DFT results

PBEsol on r2SCAN geometries predicts that Cd diffusing by the vacancy mechanism in molybdenum phosphide (P6̄m2, no. 187) (substitutional on the Mo site, paired with V_Mo) (remark: not checked against measurements; a structure wasn't relaxed in its final electronic state) has an Eb(solute–vacancy), with Eb > 0 for attraction of 0.30 eV.